Compound  Case  Theory  Remark  Charge state stable throughout the band gap of amorphous In2O3 [e]
an O vacancy near the interface of amorphous HfO2 on amorphous In2O3  1.3 Å into the amorphous In2O3 from interface 1, at a site bonded to 1 Hf + 3 In  r2SCAN  one site in one model; shallow levels aren't counted; a nearby site is lower; a lower state of another sort isn't counted; a lower structure may be missing  2